DFT results

| compound | symmetry | theory | result |
|---|---|---|---|
| Rb3Cd2Br7 | I4/mmm, no. 139 | r2SCAN+rVV10 | in-plane (ab) electron effective mass 0.29 m0; me*[001] 1.5 m0 |
| K2ScSbTe4 | P2/m | r2SCAN+rVV10 | effective mass of electrons along the crystallographic b axis 0.25 m0; electron effective mass me* at 6° from a 0.43 m0; me* (6° from c*) 1.5 m0 |
| C15H20N2O | Cc | r2SCAN+rVV10 | electron mass 10° off the [101] direction 2.3 m0; effective mass of electrons along the crystallographic b axis 14 m0; electron mass 8° off the [10−1] direction 21 m0 |
| AgZrTeO6 | C2/c | r2SCAN meta-GGA | electron mass 17° off the [101] direction 1.3 m0; effective mass of electrons along the crystallographic b axis 2.6 m0; electron mass 16° off the [10−1] direction 11 m0 |
| Tl2NbSCl5 | I4mm | r2SCAN+rVV10 | in-plane (ab) electron effective mass 1.1 m0; me*[001] 8.5 m0 |
| Mn4GeS8 | F222 | r2SCAN meta-GGA | electron effective mass along the a axis 0.62 m0; effective mass of electrons along the crystallographic b axis 0.78 m0; me*[001] 1.9 m0 |
| UO2(C2O4)·3H2O | P21/c, no. 14 | r2SCAN+rVV10 | electron mass 27° off the [101] direction 38 m0 |
| C5H11NO2S | C2/c, no. 15 | r2SCAN+rVV10 | effective mass of electrons along the crystallographic b axis 1.0 m0; me*[001] 1.5 m0; conduction-band effective mass along the bc-plane normal 18 m0 |